First-principles data

1. amorphous SiO2 with 4.1×10¹⁴ OH/cm², reaction Mo(CO)6 → Mo(CO)5* + CO at a full inhibitor layer of acetic acid (bound by AcOH + OH* → C2H3O2* + H2O; 3.4 per nm²), less one molecule per cell,, cell footprint 1.45 nm²: r2SCAN+rVV10 (remark: one patch of a glass that a learned potential made; the slab has a lower form) Bader charge of the reacting O atom at the transition state -1.67 e, Bader charge of the reacting Mo atom at the transition state 1.42 e, Bader charge of the reacting C atom at the transition state 1.19 e
2. pristine Mo(110), reaction [CHO2]* + Mo(CO)6 → [CHO2]Mo(CO)5* + CO at a full inhibitor layer of HCOOH (bound by HCOOH → CHO2* + ½ H2; 7.2 per nm²), cell footprint 1.54 nm²: r2SCAN+rVV10 Bader charge of the reacting O atom at the transition state -1.23 e, Bader charge of the reacting Mo atom at the transition state 1.48 e, Bader charge of the reacting C atom at the transition state 1.13 e
3. hydroxylated monoclinic HfO2(-111), with 2.3 terminal OH, 2.3 bridging OH and 2.3 H2O per nm², reaction O-H* + SiMe3(NMe2) → O-SiMe3* + HNMe2 (first ligand exchange), calculated in a cell of 1.31 square nanometers: r2SCAN+rVV10 (remark: charges from the smooth valence density) Bader charge on the reacting O atom in the transition state -1.36 e, Bader charge on the reacting H atom in the transition state 0.55 e, Bader charge on the reacting Si atom in the transition state 2.82 e, Bader charge on the reacting N atom in the transition state -1.39 e
4. amorphous Al2O3 with 7.2×10¹⁴ OH/cm², reaction C3H9Si* + H2 → C3H10Si + H* at a full inhibitor layer of hexamethyldisilazane (bound by SiMe3(NHSiMe3) + H* → SiC3H9* + SiC3H11N; 2.7 per nm²), cell footprint 1.11 nm²: r2SCAN+rVV10 (remark: one patch of a glass that a learned potential made; the slab has a lower form) Bader charge of the reacting O atom at the transition state -1.56 e, Bader charge of the reacting Si atom at the transition state 2.99 e
5. amorphous Ta2O5 with 4.7 OH per nm², reaction O-H* + Hf(NMe2)4 → O-Hf(NMe2)3* + HNMe2 (Hf(NMe2)4 = tetrakis(dimethylamido)hafnium) at a full inhibitor layer of acetylacetone (enol) (bound by Hacac + OH* → C5H7O2* + H2O; 3.1 per nm²), less one molecule per cell,, 1.27 nm² cell: r2SCAN+rVV10 (remark: one patch of a glass that a learned potential made; other bonds change too; the slab has a lower form) Bader charge of the reacting O atom at the transition state -1.31 e, Bader charge of the reacting H atom at the transition state 0.58 e, Bader charge of the reacting Hf atom at the transition state 2.58 e, Bader charge of the reacting N atom at the transition state -1.24 e
6. Cu2O(100) model of the Cu native oxide, with 5.6 bridging OH sites per nm², reaction [C5H7O2]* + Ru(tmm)(CO)3 → [C5H7O2]Ru(tmm)(CO)2* + CO (Ru(tmm)(CO)3 = tricarbonyl(trimethylenemethane)ruthenium) at a full inhibitor layer of acetylacetone (enol) (bound by Hacac + OH* → C5H7O2* + H2O; 2.8 per nm²), cell footprint 1.43 nm²: r2SCAN+rVV10 (remark: an unconfirmed saddle) Bader charge of the reacting O atom at the transition state -1.19 e, Bader charge of the reacting Ru atom at the transition state 0.91 e, Bader charge of the reacting C atom at the transition state 1.11 e
7. amorphous InGaZnO4 with 6.9×10¹⁴ OH/cm², reaction O-H* + Ru(EtCp)2 → O-Ru(EtCp)* + EtCpH (Ru(EtCp)2 = bis(ethylcyclopentadienyl)ruthenium), cell footprint 1.16 nm²: r2SCAN+rVV10 (remark: one patch of a glass that a learned potential made; the slab has a lower form) Bader charge of the reacting O atom at the transition state -1.27 e, Bader charge of the reacting H atom at the transition state 0.18 e, Bader charge of the reacting Ru atom at the transition state 0.78 e